Simulation summary

compound  symmetry  system  functional  remark  result  experiment
CaSi2  P6/mmm, No. 191  lattice fixed to that of BaSi2  HSE06 hybrid DFT  -  electronic DOS in a window of about ±0.2 eV centered on the Fermi energy 0.493 states/eV per atom  -
SrRhSi  P4/nmm  -  r2SCAN meta-GGA  -  electronic DOS in a window of about ±0.2 eV centered on the Fermi energy 0.462 states/eV per atom  -
L12 FePt3  Pm-3m  -  DFT (PBEsol)  not the ground state  electronic DOS in a window of about ±0.2 eV centered on the Fermi energy 1.175 states/eV per atom; average v_F 3.089 10⁵ m/s; spin polarisation in the vicinity of the Fermi level -42.07 %; maximum atom-resolved spin moment 3.269 Bohr magnetons  ordered moment = 3.3 μB (for Fe)
SbSc2Se  R-3m, No. 166  -  mBEEF  -  electronic DOS in a window of about ±0.2 eV centered on the Fermi energy 0.469 states/eV per atom; average v_F 5.106 10⁵ m/s  -
MgScZnGa  Pmmm  -  HISS  -  electronic DOS in a window of about ±0.2 eV centered on the Fermi energy 0.263 states/eV per atom; average v_F 9.170 10⁵ m/s  -
CSiSn  Imm2, No. 44  ε_biax = -1.2% in the (001) plane  r2SCAN meta-GGA  -  electronic DOS in a window of about ±0.2 eV centered on the Fermi energy 0.191 states/eV per atom; strain-induced change in total energy 2.849 meV per atom; average in-plane stress (tensile positive) -2.244 GPa  -
S4WZr  P2/m, No. 10  -  r²SCAN+D3(BJ)  -  electronic DOS in a window of about ±0.2 eV centered on the Fermi energy 0.526 states/eV per atom  -
CuHfSn  P6_3mc, No. 186  +1% uniaxial strain parallel to [1-100]  r2SCAN meta-GGA  -  electronic DOS in a window of about ±0.2 eV centered on the Fermi energy 0.352 states/eV per atom; strain-induced change in total energy 0.924 meV per atom; stress along the uniaxial loading direction (positive for tension) 1.590 GPa  -
AlP3  R-3m, No. 166  -  HSEsol  -  electronic DOS in a window of about ±0.2 eV centered on the Fermi energy 0.028 states/eV per atom  -
Al4CuIrNi2  Pmm2, No. 25  -  HSEsol  doubtful: the k-mesh, or the interpolation on it, may be too coarse  electronic DOS in a window of about ±0.2 eV centered on the Fermi energy 0.228 states/eV per atom  -
SSe2TeZr2  Pm, No. 6  -  rVV10  -  electronic DOS in a window of about ±0.2 eV centered on the Fermi energy 0.114 states/eV per atom; VRH shear modulus G 19.20 GPa; E_Hill 47.70 GPa; polycrystalline Poisson's ratio ν (Hill average) 0.242  -
Mg2RuSn  P6_3/mmc, No. 194  lattice fixed to that of Mg2RuGa  DFT (PBEsol)  -  electronic DOS in a window of about ±0.2 eV centered on the Fermi energy 0.560 states/eV per atom  -
Al5InPt  P4/mmm, No. 123  -  r2SCAN meta-GGA  -  electronic DOS in a window of about ±0.2 eV centered on the Fermi energy 0.370 states/eV per atom  -
Ni2Sc3Zn  P4/mmm, No. 123  -  DFT-LDA  -  electronic DOS in a window of about ±0.2 eV centered on the Fermi energy 0.723 states/eV per atom  -
TiSe  P-6m2  -  MS-PBEl  -  electronic DOS in a window of about ±0.2 eV centered on the Fermi energy 0.190 states/eV per atom; average v_F 2.278 10⁵ m/s  -
PbV2  I4/mmm, No. 139  -  vdW-DF3-opt1  -  electronic DOS in a window of about ±0.2 eV centered on the Fermi energy 0.685 states/eV per atom; average v_F 2.986 10⁵ m/s  -
SiTa  P-6m2, No. 187  -  vdW-DF3-opt2  -  electronic DOS in a window of about ±0.2 eV centered on the Fermi energy 0.402 states/eV per atom; average v_F 6.554 10⁵ m/s  -
NiRu2Y3  P4/mmm, No. 123  ε_biax = -1% in the (110) plane  TASK  doubtful  electronic DOS in a window of about ±0.2 eV centered on the Fermi energy 0.378 states/eV per atom  -
Cu2NiPt  P4/mmm, No. 123  -  WC  -  electronic DOS in a window of about ±0.2 eV centered on the Fermi energy 1.307 states/eV per atom; average v_F 2.639 10⁵ m/s  -
O2S2Ti3Zr  P3m1, No. 156  -  optB88-vdW  -  electronic DOS in a window of about ±0.2 eV centered on the Fermi energy 0.707 states/eV per atom  -
Al5NiRh4  P4/m, No. 83  -  mBEEF  -  electronic DOS in a window of about ±0.2 eV centered on the Fermi energy 0.376 states/eV per atom  -
fluorite-type CoSi2  Fm-3m  +3% biaxial strain in the (110) plane  DFT-LDA  -  electronic DOS in a window of about ±0.2 eV centered on the Fermi energy 0.355 states/eV per atom; average v_F 7.086 10⁵ m/s; strain-induced change in total energy 20.03 meV per atom; average in-plane stress (tensile positive) 7.653 GPa  -
Ti2TaSn  Fm-3m  -  HSE06 hybrid DFT  -  electronic DOS in a window of about ±0.2 eV centered on the Fermi energy 0.663 states/eV per atom; average v_F 3.811 10⁵ m/s  -
AuIn2Pd  P-3m1, No. 164  ε_biax = +3% in the (0001) plane  HSE06 hybrid DFT  -  electronic DOS in a window of about ±0.2 eV centered on the Fermi energy 0.359 states/eV per atom; average v_F 10.63 10⁵ m/s; strain-induced change in total energy 17.03 meV per atom; average in-plane stress (tensile positive) 4.106 GPa  -
CaCuIrSi2  I-4m2, No. 119  -  SOGGA11  -  electronic DOS in a window of about ±0.2 eV centered on the Fermi energy 0.435 states/eV per atom  -
Ge4Sn  R3m, No. 160  -1.6% uniaxial strain parallel to [0001]  revTPSS  -  electronic DOS in a window of about ±0.2 eV centered on the Fermi energy 0.042 states/eV per atom  -
MoS6V2  R-3, No. 148  +2.4% uniaxial strain parallel to [11-20]  HSE06 hybrid DFT  -  electronic DOS in a window of about ±0.2 eV centered on the Fermi energy 0.472 states/eV per atom  -
Cu2Mg3Si2Zn  P3m1, No. 156  -  rVV10  -  electronic DOS in a window of about ±0.2 eV centered on the Fermi energy 0.313 states/eV per atom  -
NiSiV  C2/m, No. 12  -  HSE03  -  electronic DOS in a window of about ±0.2 eV centered on the Fermi energy 0.504 states/eV per atom  -
Al2TaW  Cmmm, No. 65  lattice fixed to that of TiTaAl2  MS1  -  electronic DOS in a window of about ±0.2 eV centered on the Fermi energy 0.598 states/eV per atom; average v_F 5.436 10⁵ m/s  -
Ca2ScSe3  Immm  -  DFT-LDA  -  electronic DOS in a window of about ±0.2 eV centered on the Fermi energy 0.412 states/eV per atom  -
Ba2CaRuS6  I4/m, No. 87  -  PBEsol+SOC  -  electronic DOS in a window of about ±0.2 eV centered on the Fermi energy 0.441 states/eV per atom  -